Computed values

compound, symmetry, theory, total magnetic moment per atom [μB per atom]
TiBeSi, P63/mmc, DFT (PBE), 0.0
FeAuO2 (iron gold oxide), R-3m, DFT (r2SCAN), 0.0
Ba-Pt-Ag-Hg compound Ba2Pt10Ag2Hg5, C2, DFT (r2SCAN), 0.0
KMnI4 (potassium manganese iodide), Fdd2, DFT (PBE), 0.7
BaCaSi (barium calcium silicide), Pnma, DFT (PBE), 0.0
Cs2TiBr6 (cesium titanium bromide), Fm-3m, rev-vdW-DF2, 0.0
anticotunnite Cs2Se, -, r2SCAN+rVV10, 0.0
La2Os2S (lanthanum osmium sulfide), P6_3/mmc, r2SCAN+rVV10, 0.0